Computed values

compound & symmetry & case & functional & remark & ΔE$_f$ [eV] \\
\hline
HfTiSi$_2$ & Pmn2$_1$ & neutral $\mathrm{V_{Hf}}$ center, relative to the pure elements, supercell of 32 atoms & PET-OMAD-S (machine-learned potential) & - & 3.50 \\
fluorite-type lutetium dihydride & - & neutral $\mathrm{V_{Lu}}$ center, H-rich case, periodic cell with 24 atoms & r2SCAN meta-GGA & - & 1.10 \\
Ga3B4As7 & Cm & neutral Ga-on-B antisite (site 3 of 4), 42-atom cell, from the pure elements & DFT (PBEsol) & - & -0.88 \\
Ge$_5$SiN$_8$ & R-3m & neutral $\mathrm{V_{N}}$ center (next to 4 Ge), relative to the pure elements, supercell of 28 atoms & PET-OMAD-S (machine-learned potential) & - & 2.27 \\
Cs$_5$RbCl$_6$ & P-3m1 & neutral $\mathrm{V_{Cs}}$ center (site 1 of 3), relative to the pure elements, supercell of 36 atoms & PBE+D3 & doubtful: it includes the strain energy of another functional's geometry & 6.22 \\
alpha-cristobalite-like carbon dioxide & - & neutral $\mathrm{Li_{i}}$ center, O-rich case, periodic cell with 24 atoms & DFT (PBEsol) & - & 1.30 \\
zinc tin nitride (ZnSnN$_2$) & P-6m2 & neutral $\mathrm{V_{N}}$ center (next to 2 Sn and 3 Zn), relative to the pure elements, supercell of 32 atoms & MACE-MPA-0 (machine-learned potential) & - & 1.06 \\
galena (lead sulphide) & - & neutral $\mathrm{S_{i}}$ center, Pb-rich case, periodic cell with 32 atoms & DFT-LDA & doubtful: it includes the strain energy of another functional's geometry & 2.35 \\
Si$_3$Ge$_3$N$_8$ & Pm & neutral $\mathrm{V_{N}}$ center (site 5 of 8), relative to the pure elements, supercell of 28 atoms & DFT (PBE) & doubtful: it includes the strain energy of another functional's geometry & 2.17 \\
In$_6$GaSb$_7$ & R3m & neutral $\mathrm{In_{Sb}}$ center (site 2 of 7), relative to the pure elements, supercell of 42 atoms & PET-OMat-S (machine-learned potential) & - & 1.21 \\
TaNbCN & Pmm2 & neutral Ta vacancy (next to 4 C and 2 N), 32-atom cell, from the pure elements & SevenNet-l3i5 (machine-learned potential) & - & 3.19 \\
AlIn$_3$P$_4$ & P-43m & neutral $\mathrm{Al_{In}}$ center, relative to the pure elements, supercell of 32 atoms & SevenNet-l3i5+D3(BJ) (machine-learned potential) & - & -0.75 \\
ZrGeSb & P4/nmm & neutral $\mathrm{Zr_{i}}$ center, relative to the pure elements, supercell of 24 atoms & LAK & doubtful: it includes the strain energy of another functional's geometry & 3.40 \\
zirconium ruthenium phosphide (ZrRuP) & P31m & neutral $\mathrm{P_{Ru}}$ center, relative to the pure elements, supercell of 27 atoms & SCAN & doubtful: it includes the strain energy of another functional's geometry & 1.23 \\
B$_2$NP & R3m & neutral $\mathrm{B_{P}}$ center, relative to the pure elements, supercell of 28 atoms & PET-OMat-S (machine-learned potential) & - & 1.13 \\
HfTaC2 & P4/mmm & neutral Hf-on-Ta antisite, 32-atom cell, from the pure elements & AM05 & doubtful: it includes the strain energy of another functional's geometry & -0.84 \\